Computed values

gallium nitride, substitutional calcium impurity at the gallium site next to a substitutional tin impurity at the gallium site, charge +1, spin 1/2, about C1 symmetry, nucleus: N with 3 Ga at 1.95 to 1.99 Å and 1 Ca at 2.24 Å, with the most spin by r2SCAN on HSE06 geometries (remark: in a test radical the isotropic part was over 25% off the all-electron value) -> isotropic part of the nitrogen-14 hyperfine tensor 43.8 MHz, dipolar hyperfine coupling T of ¹⁴N (A∥ = A_iso + 2T) 30.8 MHz
aluminum nitride, substitutional oxygen impurity at the nitrogen site next to a substitutional titanium impurity at the aluminum site, charge +1, spin 1/2, about Cs symmetry, nucleus: N with 3 Al at 1.88 to 1.89 Å and 1 Ti at 2.07 Å, 2.07 Å from the atom with the most spin by DD-PBE0 on HSE06 geometries -> isotropic part of the nitrogen-14 hyperfine tensor -3.05 MHz, dipolar hyperfine coupling T of ¹⁴N (A∥ = A_iso + 2T) 1.51 MHz, e²Qq/h (¹⁴N) 0.27 MHz, N↑ − N↓ in the atom's Voronoi cell 0.030 electrons
h-boron nitride, substitutional magnesium impurity at the boron site next to a nitrogen antisite on the boron site, at the measured lattice, charge 0, spin 1/2, about C1 symmetry, nucleus: N with 3 B at 1.43 to 1.44 Å, 2.87 Å from the atom with the most spin by r2SCAN on HSE06 geometries (remark: in a test radical the isotropic part was over 25% off the all-electron value) -> isotropic part of the nitrogen-14 hyperfine tensor 2.19 MHz, dipolar hyperfine coupling T of ¹⁴N (A∥ = A_iso + 2T) 1.82 MHz